Calculated properties

r2SCAN+rVV10 predicts that MnAsSe4 (space group P-1) has a lattice constant a of 3.582 Å, a lattice constant b of 6.271 Å, a lattice constant c of 6.276 Å, a density of 5.549 g/cm³, a mean distance to the nearest neighbour of 2.487 Å and a mean distance from As to its 6 nearest neighbours of 2.591 Å.
PBEsol gives orthorhombic WAl₂ (space group Cmcm, orthorhombic) (P = 1.5 GPa) a volume of 14.8 Å³/atom.
SevenNet-l3i5 (machine-learned potential) gives MoRu3Si4 (space group R3) a shear modulus (Hill average) of 60.46 GPa, a Young's modulus (Hill average) of 160.1 GPa, an elastic constant C11 of 260.9 GPa, an elastic constant C12 of 131.6 GPa, an elastic constant C13 of 84.75 GPa and an elastic constant C33 of 245.7 GPa.
SevenNet-l3i5 (machine-learned potential) gives trigonal SrCa₂P₂ (space group P3̄m1, trigonal) (remark: without LO-TO splitting) a highest zone-center phonon frequency of 253 cm-1.